DFT results

crystal, symmetry, system, functional, remark, result
Cd2HgMgTe4, I-42m, "neutral native Cd interstitial (Cd_i), 40 atoms/cell", HSE06, doubtful, theoretical largest energy gap near the Fermi level 1.172 eV; theoretical energy gap between occupied and unoccupied states 0.455 eV
Lu2ScAlO6, C2/m, -, HSE06, -, theoretical largest energy gap near the Fermi level 5.556 eV; theoretical energy gap between occupied and unoccupied states 5.556 eV
PbRb2S4Th, P2/m, "Sn-for-Pb substitution (Sn_Pb), 1/4 substitution", HSE06, -, theoretical largest energy gap near the Fermi level 2.303 eV; theoretical energy gap between occupied and unoccupied states 2.303 eV
B3Ga2P5, Imm2, -, HSE06, -, theoretical largest energy gap near the Fermi level 0.772 eV; theoretical energy gap between occupied and unoccupied states 0.772 eV
Ag2AsInTe4, I-4, -, DSH, -, theoretical largest energy gap near the Fermi level 1.176 eV; theoretical energy gap between occupied and unoccupied states 1.176 eV
HgZn4S4Se, Cm, "neutral S vacancy (site 1 of 4), 30-atom cell", r²SCAN, -, theoretical largest energy gap near the Fermi level 1.406 eV; theoretical energy gap between occupied and unoccupied states 1.406 eV
Cd5MgS2Se4, R3, -, mTASK, -, theoretical largest energy gap near the Fermi level 2.883 eV; theoretical energy gap between occupied and unoccupied states 2.883 eV
Cd4F6O, P42/nmc, "S-for-F substitution (S_F) (site 1 of 2), 1/24 substitution", HSE06, -, theoretical largest energy gap near the Fermi level 1.600 eV; theoretical energy gap between occupied and unoccupied states 1.600 eV; net magnetic moment of the simulation cell (spin only) 1 Bohr magnetons; maximum site-projected spin moment 0.600 Bohr magnetons
Ge2HfO8Si, Pm, -, LDA, -, theoretical largest energy gap near the Fermi level 1.529 eV; theoretical energy gap between occupied and unoccupied states 1.529 eV
C3Ca3Cl2, Cmcm, "Sr-for-Ca substitution (Sr_Ca) (8-fold site), 1/12 substitution", HSE06, -, theoretical largest energy gap near the Fermi level 2.021 eV; theoretical energy gap between occupied and unoccupied states 2.021 eV
AsCdHK2, P21/m, "In-for-Cd substitution (In_Cd), 1/8 substitution", HSE06, "doubtful: the cells may be in different spin or electronic states, so their differences needn't come from the stated change", theoretical largest energy gap near the Fermi level 1.523 eV
Al5As2Ga3P6, Pm, "neutral P vacancy (V_P) (site 1 of 6), 32 atoms/cell", HSE06, "doubtful: a hybrid seldom loses a moment, so this one has probably kept a false state from its start", theoretical largest energy gap near the Fermi level 1.365 eV; theoretical energy gap between occupied and unoccupied states 0.000 eV; net magnetic moment of the simulation cell (spin only) 0.000 Bohr magnetons; maximum site-projected spin moment 0.000 Bohr magnetons